First-principles data

We ran rev-vdW-DF2 on CHNC(CH₃)NC on Al/Ru-terminated RuAl(110) and found that its closest C(ads)–Ru(surf) contact is 1.98 angstrom, its closest C(ads)–Al(surf) contact is 2.29 angstrom, its closest N(ads)–Al(surf) contact is 1.93 angstrom, its longest C-N bond length in the adsorbate is 1.39 angstrom and its C-C bond length of the adsorbed species is 1.49 angstrom.

When CH3COOH(ads) on clean Ru(101̄0) (molecular adsorbate, areal density 1.09 nm⁻²) is calculated with rev-vdW-DF2, the shortest bond length between an C atom of the adsorbate and an Ru atom of the surface is 2.13 angstrom.